DFT results

DFT (r2SCAN) run on Sn at a (10-12)[1-210] STGB in hcp Ru, substitutional (Ru replaced), solute loading 2.92 atoms per nm² finished: nearest-neighbour Sn–Ru spacing (minimum) = 2.64 Å, net atomic charge of the Sn solute from Bader analysis = 0.63 e, expansion normal to the boundary relative to the clean boundary = 0.15 Å
DFT (r2SCAN) run on tin replacing aluminum at a Σ5 (310)[001] symmetrical tilt boundary in CsCl-structured RuAl, solute coverage 3.55 atoms/nm² finished: nearest-neighbour Sn–Ru spacing (minimum) = 2.63 Å, nearest-neighbour Sn–Al spacing (minimum) = 2.76 Å, minimum Sn-Sn distance = 2.98 Å, net atomic charge of the Sn solute from Bader analysis = 0.16 e, expansion normal to the boundary relative to the clean boundary = 0.21 Å